Simulation summary

With hybrid DFT (HSE06), we obtain for aluminum scandium indium nitride (AlScIn2N4) [I4/mmm] (at p = 8 GPa) a calculated band gap of 2.43 eV.

With SG4, we obtain for ZrBa6Se5S3 [Fmm2] an energy of formation of -1.89 eV/atom.

Calculations on Al5NP3Sb [Cm] with DFT (PBEsol) yield an energy of formation of -0.49 eV/atom.

With WC, we obtain for VLiNaKTe4 [I-4] a hole mass (harmonic mean over directions) of 0.478 m_e.

Calculations on Mg2PAs3 [Cmc21] with DFT (PBEsol) yield a lowest optical phonon at the zone centre (negative if imaginary) of 33.99 cm⁻¹.

With DFT (PBEsol), we obtain for geikielite (magnesium titanate) (-3.6% strain along the [1-100] axis, no transverse cell relaxation) a static permittivity of 17.5. Experiment gives unstrained MgTiO3 (R-3) a static permittivity of 17 (ceramic, at 1 MHz).

Calculations on rubidium iridium sulfide (RbIrS2) [R-3m] with WC yield a hole mass (harmonic mean over directions) of 0.817 m_e.

Calculations on AlCdMnAgO4 [I-4] with DFT (r2SCAN) yield an energy of formation of -1.80 eV/atom.

With DFT (r2SCAN), we obtain for KCa2InBr6 [R3] a static permittivity of 10.0.

With DFT (r2SCAN), we obtain for intermetallic La2ZnSn [Pmm2] (remark: doubtful: two programs disagree under PBEsol) a density of 6.634 g/cm³, a mean distance to the nearest neighbour of 3.356 Å, a lattice constant a of 4.160 Å, a lattice constant b of 5.270 Å and a mean distance from the Sn site to its 12 nearest neighbours of 3.481 Å.

Calculations on BaGeP2S8 [C2/m] with DFT (r2SCAN) yield an energy of formation of -0.60 eV/atom.

With DFT (r2SCAN), we obtain for rubidium silver hydride (RbAgH3) [I4/mmm] an energy of formation of -0.03 eV/atom.

Calculations on Mg2BrI3 [Pm] (+1.5% uniaxial strain along [010]) with r²SCAN+D3(BJ) yield an energy relative to the unstrained cell of 1.037 meV/atom and a uniaxial stress, positive in tension of 0.668 GPa.

Calculations on Mo2WS5Te [P3m1] with SevenNet-l3i5+D3(BJ) (machine-learned potential) yield a lowest optical phonon at the zone centre (negative if imaginary) of 17.82 cm⁻¹.

With r²SCAN+D3(BJ), we obtain for Al2Zn3S5Se [R3] a hole mass (harmonic mean over directions) of 1.239 m_e.

With DD-RSH-CAM, we obtain for AlBN2 [R3m] (at p = 15 GPa) a calculated smallest direct gap of 6.128 eV.